First-principles data

## hexagonal lanthanum oxide [#164], start: r²SCAN
G0W0@r2SCAN results
lowest direct bandgap relative to the fundamental bandgap (one-shot GW from r2SCAN): 0.15 eV

## HgIn2S4 [Fd-3m], start: r²SCAN
G0W0@r2SCAN results
lowest direct bandgap relative to the fundamental bandgap (one-shot GW from r2SCAN): 0.26 eV